1. AlB5N6 [R3, no. 146], at 4 GPa: DFT-PBEsol atomic volume 6.5 Å^3/atom
2. LiNbO2S [Cc, no. 9], +1.5% biaxial strain in the (001) plane: HSE06@PBE theoretical minimum vertical band gap 1.911 eV